DFT results

| formula | symmetry | system | method | remark | result |
|---|---|---|---|---|---|
| Pd2Si | P-62m | interstitial H, another low site, H next to 3 Pd and 1 Si, 1.66 Å from the nearest ideal Pd site | r²SCAN | - | nearest H–Pd separation 1.77 angstrom; nearest H–Si separation 2.10 angstrom |
| palladium | Fm-3m | H trapped at a vacancy, H in 3-fold Pd coordination | r²SCAN | run without spin, though r2SCAN would give the crystal moments | nearest H–Pd separation 1.78 angstrom; distance from H to the nearest ideal Pd lattice site (vacant) 1.47 angstrom |